LiAgTi2N2S2 (space group Pmm2) was studied in r2SCANh, where its ΔHf equals -1.38 eV atom⁻¹. Within r2SCAN+rVV10, tetragonal Co₅SiP₂ (space group P4/nmm) is found to have a ΔHf of -0.42 eV atom⁻¹.